DFT results

Compound & System & Theory & Remark & Change in E_ads with respect to the pristine surface (positive = less strongly bound) [eV] \\
\hline
OOH adsorbed on the Ru(0001) surface with 1.9 preadsorbed EtCp ligands per nm² & supercell area of 1.59 nm² & rev-vdW-DF2 & this method missed its lab check on clean surfaces; an adsorbed state may be short-lived; a bond is so stretched that an adsorbate may be little more than its pieces; includes a transfer of charge that depends on the cell, and is probably overstated; the clean surface's cell may differ in width & 0.03 \\
AlI3 adsorbed on the CH2CHCH2-precovered (3.2 nm⁻²), Al/Ni-terminated NiAl(110) surface & supercell area of 0.94 nm² & optB88-vdW//rev-vdW-DF2 & the same calculation in rev-vdW-DF2 missed its lab check on clean surfaces; the layer rearranges into a higher form than its reference, and a lower one may exist; it may split as it lands & 0.35 \\
CH3 adsorbed on Mo(321) precovered with 3.0 (CH3)3CN per nm² & 1.67 nm² cell & rev-vdW-DF2 & this method missed its lab check on clean surfaces; the layer has a lower arrangement that the search missed; the search may have missed a lower arrangement of the layer; the clean surface was searched harder than the layer; the clean surface's cell may differ in width & 0.12 \\